Computed values

According to r2SCAN, HRhScSi [#62] has a formation energy of -0.87 eV per atom.
Experiment gives Fe2O3 (α, R-3c) a formation enthalpy of -824.2 kJ/mol (298 K). According to r2SCAN+U, Fe2O3 [Imm2] has a formation energy of -1.63 eV per atom.